{"compound": "SiI3N(CH3)2 adsorbed on tetragonal MoSi2(110) with mixed Mo/Si termination", "method": "RPBE//rev-vdW-DF2", "remark": "the same calculation in rev-vdW-DF2 missed its lab check on binding energies", "adsorption Gibbs free energy ΔG_ads(T, p) at T = 200 °C and p = 10 Pa, harmonic approximation [eV]": 0.38, "adsorption Gibbs free energy ΔG_ads(T, p) at T = 300 °C and p = 10 Pa, harmonic approximation [eV]": 0.67, "adsorption Gibbs free energy ΔG_ads(T, p) at T = 400 °C and p = 10 Pa, harmonic approximation [eV]": 0.95}
{"compound": "CH3CH(CH3)OH adsorbed on the Ru(0001) surface", "method": "r2SCAN+rVV10//rev-vdW-DF2", "remark": "the same calculation in rev-vdW-DF2 missed its lab check on binding energies", "adsorption Gibbs free energy ΔG_ads(T, p) at T = 200 °C and p = 10 Pa, harmonic approximation [eV]": 0.12, "adsorption Gibbs free energy ΔG_ads(T, p) at T = 300 °C and p = 10 Pa, harmonic approximation [eV]": 0.36, "adsorption Gibbs free energy ΔG_ads(T, p) at T = 400 °C and p = 10 Pa, harmonic approximation [eV]": 0.61}
{"compound": "BI3 adsorbed on Mo(111)", "method": "rev-vdW-DF2", "remark": "this method missed its lab check on binding energies", "adsorption Gibbs free energy ΔG_ads(T, p) at T = 200 °C and p = 10 Pa, harmonic approximation [eV]": -1.26, "adsorption Gibbs free energy ΔG_ads(T, p) at T = 300 °C and p = 10 Pa, harmonic approximation [eV]": -1.02, "adsorption Gibbs free energy ΔG_ads(T, p) at T = 400 °C and p = 10 Pa, harmonic approximation [eV]": -0.79}
{"compound": "SiHF3 on the Si/Ti-terminated C54 TiSi2(131) surface (a < b < c setting)", "method": "r2SCAN+rVV10//rev-vdW-DF2", "remark": "the same calculation in rev-vdW-DF2 missed its lab check on binding energies; some starts fell apart, so it may be short-lived", "adsorption Gibbs free energy ΔG_ads(T, p) at T = 200 °C and p = 10 Pa, harmonic approximation [eV]": -0.14, "adsorption Gibbs free energy ΔG_ads(T, p) at T = 300 °C and p = 10 Pa, harmonic approximation [eV]": 0.11, "adsorption Gibbs free energy ΔG_ads(T, p) at T = 400 °C and p = 10 Pa, harmonic approximation [eV]": 0.35}